Calculated properties

Si dangling bond (backed by two N and one O) with added S near the interface of SiO2 on Si3N4, 0.7 Å from interface 2 on the amorphous Si₃N₄ side by HSE06 (remark: one site in one model; shallow levels aren't counted; a lower structure may be missing) → stable defect charge at E_F − E_V = 0, with E_V that of a-Si₃N₄ 0.00 e, stable charge state with the Fermi level at the conduction band minimum of a-Si₃N₄ -1 e